DFT results

Crystal & Space group & Method & Magnetic moment per atom [μ_B/atom] \\
\hline
tetragonal TaFePtPd & I$\bar{4}$m2, No. 119 & DFT-LDA & 0.40 \\